{"compound": "one cesium atom on an unsupported, defect-free monolayer of InSe", "system": "at the saddle point for penetration through the sheet", "method": "r2SCAN+rVV10", "atom-to-midplane distance of the sheet [Å]": 2.92, "atoms-in-molecules (AIM) charge on Cs [e]": 0.76, "μ_Cs (Hirshfeld) [μB]": 0.06, "net spin magnetization [μB]": 1, "nearest-neighbor Cs–Se distance [Å]": 3.16, "deformation energy of the sheet [eV]": 4.81}
{"compound": "one F atom on free-standing monolayer h-BN with a four-atom hole (one N and its three neighbours) whose 6 rim atoms each carry one H", "system": "where it lands", "method": "r2SCAN+rVV10", "distance to the membrane center plane [Å]": 1.75, "partial charge on F (Bader) [e]": -0.85, "magnetic moment in the PAW sphere of F [μB]": 0.03, "distance d(F–B) from the guest F to the sheet's closest B [Å]": 1.44, "largest sheet-atom displacement [Å]": 0.62}
{"compound": "one Mn atom on free-standing monolayer 1H-MoSe2 with two neighbouring empty Se columns", "system": "where it lands", "method": "r2SCAN+rVV10", "remark": "this method missed its lab check", "atom-to-midplane distance of the sheet [Å]": 1.63}
{"compound": "one Se atom on freestanding graphene with a 21.8° 5-7 tilt boundary", "system": "at the penetration transition state", "method": "r2SCAN+rVV10", "remark": "bonds of the sheet break open", "distance to the membrane center plane [Å]": 0.05, "partial charge on Se (Bader) [e]": 0.88, "magnetic moment in the PAW sphere of Se [μB]": 0.00, "distance d(Se–C) from the guest Se to the sheet's closest C [Å]": 1.86, "largest sheet-atom displacement [Å]": 2.12, "sheet deformation energy [eV]": 12.01}
{"compound": "one Ca atom on free-standing monolayer 1T-HfSe2 with two Se vacancies, one in each face and as close as they can be", "system": "at the transition state for passing through", "method": "r2SCAN+rVV10", "atom-to-midplane distance of the sheet [Å]": 0.00, "atoms-in-molecules (AIM) charge on Ca [e]": 1.40, "μ_Ca (Hirshfeld) [μB]": 0.00, "net spin magnetization [μB]": 0.0, "nearest-neighbor Ca–Se distance [Å]": 2.74, "nearest-neighbor Ca–Hf distance [Å]": 3.30}
{"compound": "one Cd atom on free-standing pristine monolayer GaS", "system": "at the transition state for passing through", "method": "r2SCAN+rVV10", "atom-to-midplane distance of the sheet [Å]": 0.00, "atoms-in-molecules (AIM) charge on Cd [e]": 0.36, "μ_Cd (Hirshfeld) [μB]": 0.00, "net spin magnetization [μB]": 0.0, "nearest-neighbor Cd–S distance [Å]": 2.56, "nearest-neighbor Cd–Ga distance [Å]": 2.58}
{"compound": "lone Br atom on free-standing monolayer h-BN with one B vacancy whose 3 bordering atoms are exchanged for O", "system": "at the penetration transition state", "method": "r2SCAN+rVV10", "remark": "bonds of the sheet break open", "distance to the membrane center plane [Å]": 0.16, "partial charge on Br (Bader) [e]": -0.57, "magnetic moment in the PAW sphere of Br [μB]": 0.00, "distance d(Br–B) from the guest Br to the sheet's closest B [Å]": 1.87, "largest sheet-atom displacement [Å]": 2.94, "sheet deformation energy [eV]": 7.56}
{"compound": "Pt adatom on freestanding 1H-MoS₂ (monolayer, ε = 4% biaxial tension) with one S vacancy on each side, nearest to each other", "system": "at the saddle point for penetration through the sheet", "method": "r2SCAN+rVV10", "atom-to-midplane distance of the sheet [Å]": 1.22, "atoms-in-molecules (AIM) charge on Pt [e]": -0.67, "nearest-neighbor Pt–Mo distance [Å]": 2.49, "deformation energy of the sheet [eV]": 1.19}
{"compound": "one In atom on free-standing monolayer 1H-MoS2 with two S vacancies, one in each face and as close as they can be, at 6% biaxial tension", "system": "at the transition state for passing through", "method": "r2SCAN+rVV10", "remark": "the saddle is unconfirmed", "atom-to-midplane distance of the sheet [Å]": 0.00, "atoms-in-molecules (AIM) charge on In [e]": 0.19, "μ_In (Hirshfeld) [μB]": 0.15, "net spin magnetization [μB]": 3, "nearest-neighbor In–Mo distance [Å]": 2.60, "deformation energy of the sheet [eV]": 1.20}
{"compound": "Ga single atom + 2 V_Se2 (adjacent columns) in free-standing 1H-WSe₂ monolayer", "system": "at its adsorption site", "method": "r2SCAN+rVV10", "remark": "this method missed its lab check", "atom-to-midplane distance of the sheet [Å]": 2.66}
{"compound": "one Re atom on free-standing monolayer 1H-MoSe2 with two Se vacancies, one in each face and as close as they can be", "system": "at its deepest site", "method": "r2SCAN+rVV10", "atom-to-midplane distance of the sheet [Å]": 1.31, "atoms-in-molecules (AIM) charge on Re [e]": -0.16, "μ_Re (Hirshfeld) [μB]": 0.43, "net spin magnetization [μB]": 1, "nearest-neighbor Re–Mo distance [Å]": 2.36, "nearest-neighbor Re–Se distance [Å]": 2.79}
{"compound": "single Co atom on free-standing ML 1T-PtS₂ with a top-bottom S vacancy pair at the shortest possible separation", "system": "at the saddle point for penetration through the sheet", "method": "r2SCAN+rVV10", "atom-to-midplane distance of the sheet [Å]": 1.74, "μ_Co (Hirshfeld) [μB]": 2.46}